Calculated properties

W$_{3}$TiMgN$_{6}$ (space group P$\bar{3}$1m), (0001) facet by RPBE => energy of oxygen adsorption with the revised Perdew–Burke–Ernzerhof (RPBE) functional -0.11 eV
NiYP (space group P6$_{3}$/mmc), (10$\bar{1}$2) facet by RPBE => energy of oxygen adsorption with the revised Perdew–Burke–Ernzerhof (RPBE) functional -2.00 eV
Ag$_{4}$Pt$_{17}$Ge$_{3}$ (space group P$\bar{1}$), (001) facet by RPBE => energy of oxygen adsorption with the revised Perdew–Burke–Ernzerhof (RPBE) functional 2.32 eV, ΔE_OOH* (RPBE) 4.30 eV, relative adsorption energy E$_{ad}$(O) − E$_{ad}$(OOH) at the RPBE level -1.98 eV
IrCoP (space group P4/nmm), (001) facet by RPBE => energy of oxygen adsorption with the revised Perdew–Burke–Ernzerhof (RPBE) functional 0.25 eV
Ni$_{2}$ZrSi$_{2}$ (space group I4/mmm), (103) facet by RPBE => energy of oxygen adsorption with the revised Perdew–Burke–Ernzerhof (RPBE) functional -1.38 eV, ΔE_CO* (RPBE) -1.26 eV, relative adsorption energy E$_{ad}$(O) − E$_{ad}$(CO) at the RPBE level -0.13 eV
MnP-type WP, (101) facet by RPBE => energy of oxygen adsorption with the revised Perdew–Burke–Ernzerhof (RPBE) functional -0.71 eV
Ba2AuAl (space group P21/m), (100) surface by RPBE => energy of oxygen adsorption with the revised Perdew–Burke–Ernzerhof (RPBE) functional -2.28 eV
Pd$_{4}$Se (space group P$\bar{4}$2$_{1}$c), (100) facet by RPBE => energy of oxygen adsorption with the revised Perdew–Burke–Ernzerhof (RPBE) functional 1.36 eV, relative adsorption energy E$_{ad}$(O) − E$_{ad}$(OOH) at the RPBE level -2.37 eV, ΔE_OOH* (RPBE) 3.73 eV
CuPtPd (space group P2/m), (10$\bar{2}$) facet by RPBE => energy of oxygen adsorption with the revised Perdew–Burke–Ernzerhof (RPBE) functional 1.12 eV, ΔE_OH* (RPBE) 0.35 eV, relative adsorption energy E$_{ad}$(O) − E$_{ad}$(OH) at the RPBE level 0.77 eV
Ga$_{2}$NiLa (space group Cmcm), (010) facet by RPBE => energy of oxygen adsorption with the revised Perdew–Burke–Ernzerhof (RPBE) functional -2.10 eV
NiPS (space group P213), (100) surface by RPBE => energy of oxygen adsorption with the revised Perdew–Burke–Ernzerhof (RPBE) functional 0.28 eV
WN (space group Pm$\bar{3}$m), (100) facet by RPBE => energy of oxygen adsorption with the revised Perdew–Burke–Ernzerhof (RPBE) functional -0.54 eV
InPd$_{4}$ (space group I4/m), (121) facet by RPBE => energy of oxygen adsorption with the revised Perdew–Burke–Ernzerhof (RPBE) functional 1.73 eV, ΔE_OH* (RPBE) 0.81 eV, relative adsorption energy E$_{ad}$(O) − E$_{ad}$(OH) at the RPBE level 0.91 eV
RhSbTe (space group P2$_{1}$3), (100) facet by RPBE => energy of oxygen adsorption with the revised Perdew–Burke–Ernzerhof (RPBE) functional 1.45 eV, ΔE_OH* (RPBE) 0.31 eV, relative adsorption energy E$_{ad}$(O) − E$_{ad}$(OH) at the RPBE level 1.15 eV
PtPd$_{2}$Cs$_{2}$ (space group R$\bar{3}$m), (0001) facet by RPBE => energy of oxygen adsorption with the revised Perdew–Burke–Ernzerhof (RPBE) functional 1.19 eV
Rh$_{3}$Te$_{2}$ (space group Cmcm), (110) facet by RPBE => energy of oxygen adsorption with the revised Perdew–Burke–Ernzerhof (RPBE) functional 1.48 eV, ΔE_OH* (RPBE) 0.57 eV, relative adsorption energy E$_{ad}$(O) − E$_{ad}$(OH) at the RPBE level 0.91 eV